{"compound": "LaPt", "space_group": "Fm-3m", "system": "(1 1 0) slab, 4.2 Å film", "method": "r2SCAN+SOC", "surface energy [J/m²]": 1.00}
{"compound": "Ru3Co2Ni", "space_group": "P3m1", "system": "(11-20) slab, 6.6 Å film", "method": "PBEsol", "surface energy [J/m²]": 3.15}
{"compound": "WTiO4", "space_group": "P21212", "system": "(1 0 0) slab, 4.6 Å film", "method": "r2SCAN", "surface energy [J/m²]": 1.30}
{"compound": "Pd2NiTe6", "space_group": "P-31m", "system": "(10-10) slab, 6.0 Å film", "method": "SOGGA", "remark": "doubtful: it includes the strain energy of another functional's geometry", "surface energy [J/m²]": 0.72}
{"compound": "orthorhombic gersdorffite (nickel sulfarsenide)", "system": "(0 1 0) slab, 11.2 Å film", "method": "r2SCAN", "remark": "doubtful: a label or description may not fit the structure that was computed", "surface energy [J/m²]": 0.70}
{"compound": "TlSe-type thallium indium telluride", "system": "(1 0 1) slab, 10.8 Å film", "method": "PBEsol", "surface energy [J/m²]": 0.41}
{"compound": "Ti2AlN", "space_group": "P63/mmc", "system": "(10-10) surface, 10.3 Å film", "method": "PBEsol", "surface energy [J/m²]": 2.82}
{"compound": "Ca2PtO4", "space_group": "Pbam", "system": "(1 0 0) slab, 5.7 Å film", "method": "HSE06", "surface energy [J/m²]": 1.92}